First-principles data

Formula, Symmetry, Case, Method, Result
AgNiSn, "F4̄3m, cubic", -, PBEsol+SOC, calculated energy band gap 0.00 eV
Ir₃Ni₂, "I4/mmm, tetragonal", at the lattice parameters of Ir₃Rh₂, MS-B86bl, calculated energy band gap 0.00 eV
ordered NaBr₀.₅I₀.₅, "Imma, orthorhombic", -, SevenNet-l3i5 (machine-learned potential), volume 31.3 A^3/atom
ordered SrHf₀.₅Zr₀.₅Sb₂, "P2/m, monoclinic", -, HSE06 hybrid DFT, calculated energy band gap 0.00 eV
Hg₃PbTe₄, "Pm3̄m, cubic", -, TM, mean density of states in a window of roughly ±0.2 eV centred on EF 0.485 states/eV per atom
Al4CN2S, I-42m, -, SevenNet-l3i5 (machine-learned potential), Voigt–Reuss–Hill shear modulus 70.42 GPa; polycrystalline Young's modulus (Hill) 183.1 GPa; elastic modulus C11 200.1 GPa; elastic modulus C12 115.9 GPa; elastic modulus C13 131.9 GPa; elastic modulus C33 223.3 GPa
C₈H₄N₂Se₂, "P2₁/c, monoclinic", P = 1 GPa, MN12-SX, calculated Eg (direct) 3.651 eV
ScZr₂In₃, "Cmmm, orthorhombic", -3.6% equibiaxial strain in (010), r2SCAN meta-GGA, cell parameter a 4.303 angstrom; unit-cell parameter b 13.88 angstrom; unit-cell parameter c 4.252 angstrom; density 7.480 g/cm^3; mean nearest-neighbour distance 3.024 angstrom; d_min(Sc–first shell) 3.024 angstrom
K₂PbCd₂Te₄, "C2/m, monoclinic", uniaxial strain ε = -1% along [100], r2SCAN meta-GGA, volume 35.7 A^3/atom
gamma-TeO2, P212121, -, optB88-vdW, harmonic average of the effective mass of holes over crystal directions 4.085 mₑ
C2HgN2Se2, Cmce, -, vdW-DF-cx, volume 21.1 A^3/atom
In4GaAlAs6, Cm, +0.8% biaxial strain in the (001) plane, DFT (PBEsol), volume 26.6 A^3/atom
ordered AlSb₀.₈₇₅As₀.₁₂₅, "Fmm2, orthorhombic", -, DFT (PBEsol), vL (polycrystal) 4.782 km/s; isotropic aggregate VS 2.673 km/s; elastic-constant Debye temperature TD 290.1 K
LaAs2, Cmmm, -, DFT (PBEsol), mean density of states in a window of roughly ±0.2 eV centred on EF 0.350 states/eV per atom
CaTeF₆, "Immm, orthorhombic", at the lattice parameters of SrTeF₆, HSE06 hybrid DFT, calculated Eg (direct) 5.664 eV
ordered Y₄FeIn₀.₅Ga₂.₅, "I4/mmm, tetragonal", -, DFT (PBEsol), lowest optical phonon frequency at Γ (imaginary shown as negative) 53.58 cm^-1
MnTcF6, Fm-3m, spins ferromagnetic, HSE06+BSE, EB of the lowest-lying direct exciton 2.116 eV
TlPdF₃, "Pm3̄m, cubic", -, BLYP, bulk modulus K 64 GPa
Hf₂Ni₂Au, "P4/mbm, tetragonal", -, SG4, mean density of states in a window of roughly ±0.2 eV centred on EF 0.537 states/eV per atom
SiGe7, P-4m2, +3% uniaxial strain along [001], Tersoff (force field), volume 22.6 A^3/atom
CaMgLa₂O₅, "Immm, orthorhombic", -, r2SCAN meta-GGA, density 5.288 g/cm^3; mean nearest-neighbour distance 2.248 angstrom; cell parameter a 3.809 angstrom; unit-cell parameter b 5.896 angstrom; unit-cell parameter c 11.81 angstrom; average nearest-neighbor distance at the 10-coordinate Ca site 2.913 angstrom
carbon tet, "I4̄2m, tetragonal", -, evGW@r2SCAN, calculated energy band gap 9.41 eV
Y₃Rh₂AuIn₃, "P6̄2m, hexagonal", -, PET-OMAD-S (machine-learned potential), E_form -0.76 eV atom⁻¹
Zr₅BSn₃, "P6₃/mcm, hexagonal", uniaxial strain ε = +0.5% along [11̄00], PET-OMat-S (machine-learned potential), volume 20.6 A^3/atom